DFT results

[ωB97X-D3(BJ)] the gas-phase abstraction Ir(acac)3 + OH → Ir(CH3C(O)CHC(CH2)O)(acac)2 + H2O, acac: acetylacetonate: C-H distance (reacting bond in the first reactant) = 1.10 Å, C-H Mayer bond order (reacting bond in the first reactant) = 0.96, Hirshfeld charge on the Ir in the first reactant = 0.36 e, Hirshfeld charge on the C at the reaction site in the first reactant = -0.11 e
[HSE06 on r²SCAN geometries] a-InGaO (In:Ga = 3:1), H atom (of a hydroxyl; nearest O at 1.028 and 1.59 Å; its O has In at 2.15 Å (which has 3 O), In at 2.20 Å (6 O)) at interstitial H (charge -1; as a hydroxyl; nearest metals In at 2.6 Å, In at 2.6 Å, In at 2.9 Å, In at 3.2 Å and In at 3.5 Å) (remark: such values missed their lab check, which had only other elements; a learned potential made the glass; metals trap two of the electrons, and in HSE06 such forms are almost never as stable as charge +1): quadrupole coupling C_Q of ²H = 0.142 MHz, field-gradient asymmetry η = 0.19
[LC-ωPBE-D3(BJ)/SMD//B3LYP-D4] oxidation by aqueous H2O2 plus NH3 of the Si-Si back bond of SiH(OH)-Si on an edge of an H-capped Si10 cluster ((100) model), 3 additional explicit water molecules, 1 M preassociated etchant, stepwise oxidation (remark: this method missed its lab check): Gibbs energy of the reactant complex relative to the separated reactants (25 °C) = 14.0 kJ/mol, Gibbs energy of the first transition state relative to the separated reactants (Si-O forms, 25 °C) = 51.2 kJ/mol, Gibbs energy of the intermediate relative to the separated reactants (adduct, 25 °C) = 43.9 kJ/mol, Gibbs energy of the second transition state relative to the separated reactants (Si-O forms, Si-Si breaks, O-O breaks and H transfer, 25 °C) = 60.6 kJ/mol, Gibbs energy of the product complex relative to the separated reactants (25 °C) = -474.1 kJ/mol
[HSE06 hybrid DFT] α-Al2O3, Ta interstitial, charge +1, spin 1, about S6 symmetry, nucleus: Al with 6 O at 1.83 to 1.98 Å, 3.69 Å from the atom with the most spin, mean of 6 alike (remark: the isotropic part lacks core polarization): isotropic ²⁷Al hyperfine coupling a = 6.92 MHz, axial ²⁷Al hyperfine coupling b (A∥ = a + 2b) = 0.61 MHz
[r²SCAN ΔSCF] c-BN, Mg-H pair (Mg_{B}–H_{i}), charge 0, atom: Mg with 4 N at 1.82 to 1.84 Å, part of the defect (remark: such values missed their lab check, which had only other elements; the frozen core may make Mg's shifts 10 to 20% too large): core-level Mg 2p binding-energy shift (relative to Mg on B's site at charge -1) = 1.43 eV, initial-state part of the Mg 2p shift (relative to Mg on B's site at charge -1) = 1.38 eV, final-state (screening) part of the Mg 2p shift (relative to Mg on B's site at charge -1) = 0.05 eV
[rev-vdW-DF2] bilayer of α-In2Se3-type Ga2S3 (fourfold side up) on α-In2Se3-type Ga2S3 (fourfold side down) sliding from AbBcA BaCcB to AbBcA CbAaC stacking, stacking notation starts at the bottom, capitals mark anions (remark: not checked against measurements; this method probably binds layers somewhat too strongly): interlayer binding energy = 16.99 meV/Å²
[r²SCAN+rVV10] initially bare Nb(110), after adsorbing 6.5 Br per nm², reaction 1/2 Br2(g) → Br(surface), 0.92 nm² cell (remark: this method missed its lab check): mean reaction energy (from zero up to this coverage) = -3.38 eV, mean reaction energy (from 4.3 per nm² up to this coverage) = -3.14 eV
[optB88-vdW//rev-vdW-DF2] the reaction SiH3Cl* → SiH2Cl* + H* on Ni/Si-terminated NiSi(111) precovered with 1.9 (EtCp) per nm², 1.54 nm² cell (remark: the same calculation in rev-vdW-DF2 missed its lab check on clean surfaces' barriers; an adsorbed state may be short-lived; no saddle, as the path falls straight to the products): energy of the proposed path's top above the adsorbed reactant = 0.17 eV
[r²SCAN-D4/SMD//B3LYP-D4] HOAc-aided hydrolytic cleavage of Si-O in SiF3-OSi(OH)3 in water, SiF3-OSi(OH)3 being a cluster model of SiO2, microsolvated by 3 extra waters, 1 mol/L etchant, associative route (remark: this method missed its lab check; in ωB97M-V/SMD it lies below a neighboring minimum, so is no barrier from that side): Gibbs energy of the third transition state relative to the separated reactants (2 H transfers, 25 °C) = 4.0 kJ/mol
[harmonic transition-state theory on r²SCAN+rVV10//rev-vdW-DF2] the reaction HCOOH* → HCOO* + H* on Ir(211) precovered with 1.8 CH2CHCH2 per nm², 1.09 nm² cell (remark: the same calculation in rev-vdW-DF2 missed its lab check on clean surfaces' barriers; the barrier may be too low, as DFT didn't follow the whole path): log10 of the forward rate constant in s⁻¹ (200 °C) = 11.5, log10 of the forward rate constant in s⁻¹ (300 °C) = 11.9, log10 of the forward rate constant in s⁻¹ (400 °C) = 12.1, log10 of the backward rate constant in s⁻¹ (300 °C, per site at unit coverages) = 0.0
[RPBE//rev-vdW-DF2] the reaction Hf(NH)Br3* → HfBr3* + NH* on Hf/N-terminated HfN(100) (remark: only an estimate, as no saddle converged): activation barrier from the adsorbed reactant = 2.44 eV
[transition-state theory on ωB97M(2)//PBE0-D3(BJ)] gas-phase reaction AlH2(SiH3) → AlH + SiH4 (remark: not checked against measurements): log10 of the high-pressure rate constant in s⁻¹ (400 °C) = -1.8
[harmonic transition-state theory on rev-vdW-DF2] the reaction H2O* → OH* + H* on Si-terminated PtSi(011) (axes b < a < c) precovered with 7.6 O per nm², 1.58 nm² cell (remark: this method missed its lab check on clean surfaces' barriers; the surface itself rearranges; the layer rearranges into a lower form than its reference; the layer has a lower arrangement that the search missed; counts from the reactant's rearranged layer; may include a further rebuilding of the surface; may be too fast, as any rise to the separated fragments isn't counted): log10 of the forward rate constant in s⁻¹ (200 °C) = 7.8, log10 of the forward rate constant in s⁻¹ (300 °C) = 8.7, log10 of the forward rate constant in s⁻¹ (400 °C) = 9.4
[HSE06 hybrid DFT] nitrided SiO2 on the polar faces of 4H-SiC, C atom (bonded to 2 H at 1.08 to 1.10 Å and 2 Si at 1.94 to 1.98 Å; bonded to the added H; 0.7 Å into the amorphous SiO2 from the interface at the Si face (0001) of 4H-SiC) at interstitial H (charge 0; spin moment 1 μB; 1.1 Å into the amorphous SiO2 from the interface at the Si face (0001) of 4H-SiC) in a stack (remark: one small model of the interface): intrinsic-atomic-orbital (IAO) charge of C (ground state) = -0.81 e
[HSE06 ΔSCF on r²SCAN+rVV10 geometries] clean Si(111)-(2×2) adatom–rest-atom surface, surface Si atom (bonded to 3 Si, and to C of the adsorbate; 0.1 Å above the adsorbate-free surface's top heavy atom) beside reacted CO (inserted into a surface Si-Si bond), surface coverage 0.65 nm⁻² (remark: the real surface's full reconstruction is left out; other products may be lower): core-level Si 2p3/2 binding energy (from the vacuum level of the adsorbate-free surface, calibrated to one measured line) = 104.70 eV, core-level Si 2p3/2 binding-energy shift (relative to the substrate's own line) = 0.59 eV
[r²SCAN+rVV10] monoclinic HfO2(-111) hydroxylated to 2.3 bridged and 2.3 terminal OH groups/nm², O atom (in C8H18HfO2; bonded to C and Hf) of the adsorbed product of the step O-H* + O-Hf(OtBu)3* → (O)2Hf(OtBu)2* + tBuOH (earlier: Hf(OtBu)4 binds at O-H and loses OtBu as tBuOH), surface coverage 0.76 nm⁻² (remark: the product may have lower forms): bond length O-C = 1.43 Å, bond length O-Hf = 1.92 Å, height above the adsorbate-free surface's top heavy atom = 2.2 Å
[HSE06 on r²SCAN geometries] H-terminated Si0.5Ge0.5(100)-(2×1) (one H per dimer atom), recoil ejection of SiH from the surface, kick along the outward normal to the group SiH as a whole, which has 2 Si-Ge and 1 Si-Si bonds to the surface and whose Si lies 1.50 Å below the highest atom, 1.22 nm² cell at 0 K (remark: not checked against measurements): frozen-atom removal energy (to take neutral SiH far away with every atom frozen) = 6.83 eV
[rev-vdW-DF2] Ge(100)-(2×1) with coadsorbed OH and H (one pair per dimer, all OH along one edge of the dimer row), band of the bend of OH bonded to Ge and Hf (the lower in wavenumber of 2 such; one mode per cell) at the reacting site after the step O-H* + HfCl4 → O-HfCl3* + HCl, cell area 1.3 nm² (remark: not checked against measurements; the product may have lower forms): infrared intensity (per cell, field normal to the surface) = 0.7 km/mol
[rev-vdW-DF2] bare Ti(0001), ordered monolayer of the carboxylic acid C13H26O2 (R-COOH → RCOO* + ½ H2, R = dodecyl), 4.49 molecules per nm², 1 per cell (remark: r2SCAN+rVV10's magnetism here may be an artefact; a carboxylate has bent over, and binds through its carbon too; without spin, though the layer may be magnetic): number of gauche bonds in the tails = 0 per cell, mean number of bonds to the surface = 9 per molecule, mean bond length from the molecule's O to the surface's Ti = 2.12 Å, mean bond length from the molecule's C to the surface's Ti = 2.38 Å
[r²SCAN+rVV10] bare (0001) β-Si3N4, C atom (bonded to 2 H, N and C; C-N 1.46 Å, C-C 1.53 Å; one of 3 alike) of intact adsorbed Zr(NEtMe)4, surface coverage 0.67 nm⁻² (remark: the surface is metastable, as it has a lower form; partly dissociated, with a bond stretched by over 18%): shortest bond length C-H = 1.08 Å, longest bond length C-H = 1.11 Å, height above the adsorbate-free surface's top heavy atom = 4.3 Å
[r2SCAN meta-GGA] amorphous indium gallium zinc oxide with an atomic ratio of In:Ga:Zn = 3:2:1, 16 O atoms (those within 4 Å of the defect) at an O vacancy holding two H (charge 0; as two H on metals; the missing O was bonded to 1 In and 2 Ga; nearest metals Ga at 2.1 Å, In at 2.1 Å, Ga at 2.4 Å, Ga at 3.2 Å and In at 3.7 Å) (remark: not checked against measurements; a learned potential made the glass): mean initial-state O 1s binding-energy shift (relative to the same atoms without the defect) = 0.06 eV
[rev-vdW-DF2] Si2H6* → SiH3SiH2* + H* on the Si-terminated CoSi2(111) surface with 1.3 iPr-amd/nm² preadsorbed, 1.49 nm² cell, iPr-amd: N,N'-diisopropylacetamidinate (remark: not checked against measurements): reaction energy (each species adsorbed separately) = -0.92 eV
[LDA on r²SCAN+rVV10 geometries] short-circuited TiN(111)/Hf0.5Zr0.5O2(001)/TiN(111) capacitor with a polar Pca2_1 film and Ti-terminated electrodes, 8 cation planes thick, ordered alloy, rock-salt TiN strained to fit the film, abrupt single-domain model, polarization counted from cubic fluorite, with Ti in place of all the outermost cations at its top interface, at the bottom electrode (remark: the same calculation in r2SCAN+rVV10 missed its lab check; sensitive to spin; electrons in the film probably pin an interface's barrier; includes any change in the interface's bonding): change in the electron barrier on polarization switching (pointing away from the electrode minus toward it) = 0.41 eV
[DD-RSH-CAM] ZnMgO2 (Pmc21, no. 26), Pd interstitial, ordered alloy (remark: a lower state may be missing; this method missed its lab check on levels): zero phonon line (electron capture at charge +2) = 3.05 eV, relaxation energy (electron capture at charge +2) = 1.87 eV, emission peak if radiative (electron capture at charge +2) = 1.18 eV, emission width at 300 K (electron capture at charge +2) = 0.84 eV